First-principles data

Compound & Space group & System & Theory & Remark & Result \\
\hline
S & P21/c & under 2 GPa & r2SCAN+D3(BJ) & doubtful & harmonic mean of the directional hole effective masses 1.207 m_0 \\
Al2BiSbO8 & Immm & - & r²SCAN & - & harmonic mean of the directional hole effective masses 1.319 m_0; G_Hill 116.8 GPa; Hill-averaged Young's modulus 296.3 GPa; Poisson's ratio (Hill) 0.268; longitudinal wave velocity of the polycrystalline aggregate 7.441 km s⁻¹ \\
Li2SrGeSe4 & I-42m & at 1 GPa & r²SCAN & - & harmonic mean of the directional hole effective masses 0.638 m_0; median ħω of optical transitions 5.950 eV \\
wurtzite MgTe & P63mc & under uniaxial strain of -4.5% in the [11-20] direction & MS0 & - & harmonic mean of the directional hole effective masses 0.543 m_0; strain energy 9.279 meV atom⁻¹; uniaxial stress (tension positive) -1.965 GPa \\
ordered Hf0.8Zr0.2S2 & C2/m & - & rev-vdW-DF2 & - & harmonic mean of the directional hole effective masses 0.708 m_0 \\
Ga4AlAs3Sb2 & Imm2 & - & r²SCAN & - & harmonic mean of the directional hole effective masses 0.111 m_0 \\
NaScSe2 & P3m1 & - & LDA & - & harmonic mean of the directional hole effective masses 0.378 m_0 \\
Mg4TiSnO8 & P-1 & (001)-plane biaxial strain: -1% & GGA-PBEsol & doubtful & harmonic mean of the directional hole effective masses 2.148 m_0 \\